Calculated properties

PET-OMat-S (machine-learned potential) predicts that monoclinic Sr2RuFeO6 [C2/m, monoclinic] (uniaxial [100] strain of +1%, laterally clamped) has an energy relative to the unstrained cell of 0.966 meV/atom and a uniaxial stress, positive in tension of 2.451 GPa.
SevenNet-l3i5 (machine-learned potential) predicts that tetragonal TbCuAs2 [P4/nmm, tetragonal] (-0.75% biaxial strain parallel to (001)) has an energy relative to the unstrained cell of 0.943 meV/atom and a mean in-plane stress, positive in tension of -1.075 GPa.
PET-MAD-S 1.6 (machine-learned potential) predicts that hexagonal Sc3CoGa3Ge2 [P-62m, hexagonal] (-1.5% uniaxial strain parallel to [1-100]) has an energy relative to the unstrained cell of 1.874 meV/atom and a uniaxial stress, positive in tension of -2.379 GPa.
PBEsol predicts that monoclinic ordered Zr2Te2.5S0.5 [C2/m, monoclinic] (-3% biaxial strain parallel to (010)) has an energy relative to the unstrained cell of 21.55 meV/atom and a mean in-plane stress, positive in tension of -4.779 GPa.
MACE-MPA-0 (machine-learned potential) gives tetragonal Ba2AgAu4Sb3 [P-4m2, tetragonal] (+1.5% uniaxial strain parallel to [110]) an energy relative to the unstrained cell of 0.483 meV/atom and a uniaxial stress, positive in tension of 0.388 GPa.
PET-OMat-S (machine-learned potential) gives rhombohedral ordered Sn1.5GeSi0.5N4 [R3m, rhombohedral] (uniaxial [1-100] strain of +1%, laterally clamped) an energy relative to the unstrained cell of 1.334 meV/atom and a uniaxial stress, positive in tension of 3.695 GPa.
PET-MAD-S 1.6 (machine-learned potential) gives CsCl-type RhAl (+1% biaxial strain parallel to (110)) an energy relative to the unstrained cell of 2.868 meV/atom and a mean in-plane stress, positive in tension of 3.384 GPa.
r2SCAN+rVV10 gives monoclinic CuNCO [Cm, monoclinic] (uniaxial [010] strain of +3.6%, laterally clamped) an energy relative to the unstrained cell of 2.117 meV/atom and a uniaxial stress, positive in tension of 1.399 GPa.
PBEsol predicts that SbAs3Te6 [P21/m] (+3.6% biaxial strain in the (001) plane) has an energy relative to the unstrained cell of 8.707 meV/atom and a mean in-plane stress, positive in tension of 1.365 GPa.
LDA gives tetragonal Ba2MgS2Br2 [I4/mmm, tetragonal] (biaxially strained by +3.6% in the (001) plane, cell otherwise fixed) an energy relative to the unstrained cell of 21.77 meV/atom and a mean in-plane stress, positive in tension of 3.333 GPa.
PBEsol gives Fe5Pt2PdNi2 [P4/mmm] (+2.4% biaxial strain in the (100) plane, other dimensions held) (remark: doubtful) an energy relative to the unstrained cell of 20.94 meV/atom.
MACE-MPA-0 (machine-learned potential) gives cubic CrRh3 [Pm-3m, cubic] (-1% biaxial strain parallel to (001)) an energy relative to the unstrained cell of 4.173 meV/atom and a mean in-plane stress, positive in tension of -4.913 GPa.
SOGGA11 predicts that orthorhombic Cs2SeS2 [Cmc21, orthorhombic] (-3% uniaxial strain parallel to [001]) (remark: doubtful: it relaxed to a cell whose proportions differ from the given one's by over 8%) has an energy relative to the unstrained cell of 1.357 meV/atom and a uniaxial stress, positive in tension of -0.204 GPa.
PBEsol predicts that rhombohedral Sc5CuSe6S2 [R3m, rhombohedral] (+1% biaxial strain parallel to (0001)) has an energy relative to the unstrained cell of 1.278 meV/atom and a mean in-plane stress, positive in tension of 0.965 GPa.
r2SCAN gives GaB2As3 [P63mc] (-1% biaxial strain in the (0001) plane) an energy relative to the unstrained cell of 2.803 meV/atom and a mean in-plane stress, positive in tension of -2.691 GPa.
PET-OMat-S (machine-learned potential) gives HfTi2Cr2N5 [R3m] (+1.6% biaxial strain in the (0001) plane) an energy relative to the unstrained cell of 7.293 meV/atom and a mean in-plane stress, positive in tension of 7.277 GPa.
SevenNet-0 (machine-learned potential) predicts that monoclinic Sr3Zn4Si2 [C2/m, monoclinic] (biaxially strained by +2.25% in the (001) plane, cell otherwise fixed) has an energy relative to the unstrained cell of 7.076 meV/atom and a mean in-plane stress, positive in tension of 1.911 GPa.
PET-OMat-S (machine-learned potential) gives monoclinic MgCdHg4S6 [Cm, monoclinic] (+1.6% uniaxial strain parallel to [100]) an energy relative to the unstrained cell of 0.969 meV/atom and a uniaxial stress, positive in tension of 0.749 GPa.
SevenNet-0 (machine-learned potential) gives 9R-BaRuO3 [R-3m, rhombohedral] (biaxially strained by +2% in the (0001) plane, cell otherwise fixed) an energy relative to the unstrained cell of 7.720 meV/atom and a mean in-plane stress, positive in tension of 4.087 GPa.
SevenNet-0 (machine-learned potential) gives trigonal ordered Sr0.5Ca0.5AgAs0.5P0.5 [P-3m1, trigonal] (-1.5% biaxial strain parallel to (0001)) an energy relative to the unstrained cell of 4.803 meV/atom and a mean in-plane stress, positive in tension of -2.250 GPa.
MACE-MPA-0 (machine-learned potential) gives InGa3Al2As2Sb4 [P1] (+2% uniaxial strain along [010]) an energy relative to the unstrained cell of 2.446 meV/atom and a uniaxial stress, positive in tension of 1.372 GPa.
r2SCAN+D3(BJ) predicts that trigonal NbMo3Se7Te [P3m1, trigonal] (biaxially strained by +2% in the (0001) plane, cell otherwise fixed) has an energy relative to the unstrained cell of 10.67 meV/atom and a mean in-plane stress, positive in tension of 4.011 GPa.
mBEEF predicts that trigonal In6N4PAs [P3m1, trigonal] (+1% biaxial strain parallel to (0001)) (remark: doubtful) has an energy relative to the unstrained cell of 1.531 meV/atom.
SevenNet-l3i5 (machine-learned potential) predicts that tetragonal ordered Ta0.625Nb0.375 [P4/mmm, tetragonal] (-0.75% biaxial strain parallel to (001)) has an energy relative to the unstrained cell of 1.073 meV/atom and a mean in-plane stress, positive in tension of -1.252 GPa.